Calculated properties

fluorinated m-ZrO2(-111), F areal density 18.0 × 10¹⁴ cm⁻², reaction Zr(C2H5)3* + F* + C2H6(g) → Zr(C2H5)4* + HF(g) at a top Zr atom (originally bonded to 6 F; already out on the surface, 6.4 Å from its lattice site), in a rebuilt form of the surface, 1.33 nm² cell by HSE06-D3(BJ)//r²SCAN+rVV10 (remark: not checked against measurements; includes a rearrangement of the surface; the surface has many rebuilt forms, and lower ones may exist; the surface is metastable, as it has a lower form) -> ligand uptake energy (negative = exothermic) 2.82 eV
cubic Y2O3 (Ia-3, no. 206), diffusion of the Sc(Y)-V(Y) complex, path: the lowest for long-range travel, charge -3 by HSE (remark: a rival form or path lies close; not checked against measurements) -> lowest principal component of the activation elastic dipole tensor, transition state minus the orientation average of the ground state (positive if the crystal expands) 1.9 eV, middle eigenvalue of ΔP = P_saddle − ⟨P_ground state⟩, with ⟨ ⟩ the average over orientations (positive for lattice expansion) 9.9 eV, maximum eigenvalue of the elastic dipole difference P_saddle − ⟨Pgs⟩, with ⟨ ⟩ the average over orientations (positive = expansive) 18.0 eV
an As vacancy near the interface of HfO2 on Ga-terminated GaAs(001), 4.7 Å into the GaAs from interface 1, the upper cation-terminated (001) face of GaAs against HfO2, at a site bonded to 4 Ga by HSE (remark: one site in one model; not converged with the cell's size; this method missed its lab check) -> defect transition level (+1/-1) above EV of GaAs 0.69 eV, depth of the (+1/-1) level below the GaAs conduction band minimum 0.56 eV, Fermi level above the amorphous HfO2 VBM at which charge states +1 and -1 have equal formation energy 2.85 eV, trap depth below the conduction band of amorphous HfO2, +1/-1 transition 2.70 eV
cubic diamond (C), Al–vacancy defect pair (Al(C)–V(C)), charge 0, spin 1/2, about Cs symmetry, nucleus: C with 4 C at 1.53 to 1.54 Å, 2.45 Å from the atom with the most spin, mean of 4 alike by HSE -> ¹³C hyperfine A-tensor eigenvalue closest to zero 10.1 MHz, ¹³C hyperfine principal value A2 (intermediate in magnitude) 10.4 MHz, largest-magnitude principal value of the ¹³C hyperfine tensor 20.2 MHz, core-polarization contribution to the ¹³C isotropic hyperfine coupling constant -3.29 MHz
otherwise bare InAs(110), reaction AsH2C(CH3)3(g) + CH3* → AsHC(CH3)3* + CH4(g) (exchange with a surface group; the molecule's H atom bonds to the surface group's C atom, and the rest of the molecule stays on the surface) at a surface In atom, a neighbouring As bears H, 1.57 nm² cell by r²SCAN+rVV10 (remark: not checked against measurements) -> E_ads of the unreacted molecule (negative = bound) -1.01 eV, ΔE_rxn from the separated reactants to the separated products -1.15 eV, energy of the adsorbed products relative to the separated reactants, before desorption -1.38 eV, desorption energy of the volatile product 0.23 eV
an O vacancy near the interface of orthorhombic Hf0.5Zr0.5O2(100) on amorphous Al2O3, 5.1 Å into the amorphous Al2O3 from interface 2, at a site bonded to 3 Al by HISS (remark: one site in one model; shallow levels aren't counted; a lower structure may be missing) -> preferred charge state with EF at the top of the valence band of orthorhombic Hf0.5Zr0.5O2 2 e, most stable charge state for EF at the conduction band minimum of orthorhombic Hf0.5Zr0.5O2 0.00 e
vacancy-compensated Y-doped Pca2₁ HfO2, Y on 6.25% of cation sites and vacancies on 1.56% of O sites, (111) film at -2% biaxial strain, one quasi-random Hf30Y2O63 cell, uniform polarization reversal through the tetragonal structure by r²SCAN (remark: the same calculation in r2SCAN+rVV10 missed its lab check; real films switch at far lower fields) -> intrinsic coercive field from the maximum slope of the switching path, forward 12.0 MV/cm, intrinsic Ec from the steepest slope of the path (backward) 10.4 MV/cm
gaseous AlMe(SiH3), name: methyl(silyl)aluminium by binary-encounter-Bethe (BEB) theory on G0W0 levels//ωB97X-D3(BJ) (remark: not checked against measurements) -> total EI cross section (50 eV) 12.1 Å², total EI cross section (70 eV) 12.0 Å², total EI cross section (100 eV) 11.0 Å², total EI cross section (200 eV) 8.00 Å², total EI cross section (500 eV) 4.40 Å², total EI cross section (1000 eV) 2.59 Å²
amorphous In-Zn-O with In:Zn = 5:1, In atom (bonded to 5 O at 2.09 to 2.21 Å), defect-free, quenched sample 6 by LAK on r²SCAN geometries (remark: such values missed their lab check, which had only other elements; a learned potential made the glass; the sign means little, as η is near 1) -> ¹¹⁵In quadrupolar coupling constant C_Q 154 MHz
clean (010) face of orthorhombic NiSi (Pnma, shortest axis b), C atom (bonded to 3 H and N; C-N 1.48 Å; one of 2 alike) of intact adsorbed Ta(NMe2)5, coverage 0.44 per nm² by RPBE ΔSCF on r²SCAN+rVV10 geometries (remark: its lab check passed, but had no case like this; the thin slab distorts; the surface is metastable, as it has a lower form; at best metastable, as a reacted form is lower) -> C 1s binding energy (referenced to the Fermi level, calibrated to one measured line) 285.58 eV
a Si vacancy with added 4 H near the interface of pseudomorphic Si0.75Ge0.25 on Si(001), 3.4 Å into the Si from interface 1 by HSE (remark: one site in one model; a nearby site is lower; a lower state of another sort isn't counted; not checked against measurements) -> binding energy (positive if bound) relative to 4 separate atoms of interstitial H 6.8 Å into the Si (Fermi level at the VBM of Si0.75Ge0.25) 7.66 eV, binding energy (positive if bound) relative to 4 separate atoms of interstitial H 6.8 Å into the Si (Fermi level at mid-gap of Si0.75Ge0.25) 9.48 eV
reaction TiCl4* → TiCl3* + Cl* on Al-terminated γ-TiAl(110) precovered with 8.8 Cl per nm², 1.37 nm² cell by optB88-vdW//rev-vdW-DF2 (remark: the same calculation in rev-vdW-DF2 missed its lab check on clean surfaces' barriers; the layer has a lower arrangement that the search missed; the surface itself rearranges; the layer rearranges into a higher form than its reference, and a lower one may exist; the search may have missed a lower arrangement of the layer; may include a further rebuilding of the surface; the layer is metastable; only an estimate, as no saddle converged) -> ETS relative to the gas-phase reactant 2.21 eV
(0001)-oriented α-Al2O3 with its surface hydroxylated to 15.3 bridging OH per nm², In atom (bonded to 3 I, and to 3 O of the surface) of intact adsorbed InI3, coverage 0.73 per nm² by HSE06 ΔSCF on r²SCAN+rVV10 geometries (remark: not checked against measurements) -> shift in In 3d5/2 core ionisation energy relative to indium attached to 3 I in InI3 gas -3.28 eV
deposition of solid W from gaseous W(CH3)6 and CH3CH2OH by W(CH3)6 + 3 CH3CH2OH → W + 3 CH3CHO + 6 CH4, with all other species gaseous by ωB97M(2) with measured sublimation enthalpies (remark: the same calculation in ωB97M-V missed its lab check) -> ΔH_rxn(298 K) -4.92 eV
monoclinic ZrO2, N dopant on an O site, on the O site with 3 Zr neighbours at a mean 2.09 Å, net spin 0 μB at charge +5 and 1 μB at charge +4 by HISS (remark: it has rearranged away from the named sites; an unsure charge correction; such barriers missed their lab check, and real ones can be far lower) -> Marcus electron-capture barrier, q = +5 1.88 eV
polar orthorhombic (Pca21) Hf0.5Zr0.5O2 with Al on 6.25% of the cation sites and Cl on 3.12% of the anion sites, stress-free, one quasi-random Hf15Zr15Al2O62Cl2 cell, lowest unconstrained path found for polarization reversal in 32 formula units by r²SCAN+rVV10 (remark: not checked against measurements) -> energy barrier to polarisation reversal, ΔEb 32.9 meV per formula unit
4H-SiC, B–Mg defect pair (B(Si)–Mg(Si)), 4H polytype, charge -1, spin 1, on the quasi-cubic site of Si and the quasi-cubic site of Si, about C1 symmetry, nucleus: Si with 4 C at 1.87 to 1.91 Å, 1.89 Å from the atom with the most spin by HSE (remark: the ground state is unsure) -> N↑ − N↓ in the atom's Voronoi cell 0.011 electrons, integrated s spin density inside the atomic PAW sphere -0.003 electrons, site-projected net spin of p character (PAW sphere) -0.007 electrons, d contribution to the site's PAW-sphere spin magnetisation 0.012 electrons
TaC (Fm-3m, no. 225), Na diffusing by the vacancy mechanism, on Ta's site, paired with a vacancy of Ta by optB86b-vdW on r²SCAN geometries (remark: not checked against measurements; activation energies built on it missed their lab check) -> migration barrier in all three dimensions 5.34 eV, highest saddle-point energy for solute jumps, relative to the most stable solute–vacancy pair 3.19 eV
amorphous indium gallium zinc oxide with an atomic ratio of In:Ga:Zn = 2:3:1, Ga atom (bonded to 4 O; 3.50 Å from the defect) at an O vacancy with one H 2.1 Å away (charge -1; as H on metal; the missing O was bonded to 1 In and 2 Ga; the metals nearest to the vacant site are Ga at 1.6 Å, Ga at 1.6 Å, In at 2.3 Å, Ga at 3.5 Å and Ga at 3.8 Å) by r²SCAN (remark: not checked against measurements; a learned potential made the glass; metals trap two of the electrons, and in HSE06 such forms are almost never as stable as charge +1; without the cell's charged background, about 0.2 eV higher per unit of positive charge; with the core hole its sign may differ) -> Ga 1s binding energy shift without final-state effects, relative to the Ga average in the defect-free film 0.11 eV, Ga 1s binding energy shift without final-state effects, relative to the same atom in the absence of the defect 0.00 eV
ZnTe (F-43m, no. 216), B dopant on a Te site, with the pure elements as reservoirs by HSE (remark: not checked against measurements) -> E_f(q = +1, EF = E_VBM) 5.46 eV, E_f(q = 0, EF = E_VBM) 5.48 eV
amorphous Ga-Zn-O with Ga:Zn = 5:1, O atom (bonded to 2 Ga and 1 Zn at 1.79 to 2.09 Å), defect-free, quenched sample 6 by r²SCAN with semicore states (remark: such values missed their lab check; a learned potential made the glass) -> ¹⁷O NMR quadrupolar coupling parameter C_Q 4.89 MHz
In2O3 in the amorphous state, O atom (bonded to 4 In; 3.46 Å from the defect) at interstitial H (charge -1; as a hydroxyl; nearest metals In at 2.6 Å, In at 2.7 Å, In at 2.8 Å, In at 3.5 Å and In at 3.6 Å) by LAK on r²SCAN geometries (remark: such values missed their lab check; a learned potential made the glass; the structure isn't a minimum in HSE06; it may ionize in a larger cell; metals trap two of the electrons, and in HSE06 such forms are almost never as stable as charge +1; includes a lasting rearrangement of the glass) -> ¹⁷O NMR quadrupolar coupling parameter C_Q 0.96 MHz
oxygen atom adsorbed on the (100) surface of rhodium, 1.7 O atoms/nm², most stable site by rev-vdW-DF2 (remark: this method missed its lab check on pure metals) -> formation energy of adsorbed O from H2O(g) with H2(g) as by-product (negative means exothermic) 0.19 eV
the reaction Ni(CO)4* → Ni(CO)3* + CO* on Ni-terminated δ-Ni2Si(100) (axes b < a < c) precovered with 13.4 Si per nm², 1.05 nm² cell by rev-vdW-DF2 -> breaking Ni-C bond distance at the TS 2.62 angstrom, modulus of the imaginary harmonic frequency of the transition structure on a rigid slab 20 cm⁻¹, net QTAIM charge on the adsorbate in the transition state -2.08 e, ΔZPE‡ (forward) -0.02 eV